Computed values

We ran HISS on Al2Si2S3O3 (P1) (remark: doubtful: the cell and its end members may not have kept one structure) and found that its enthalpy of mixing ΔH_mix from the P-31m end members AlSiO3 and AlSiS3 is 125.3 meV per atom.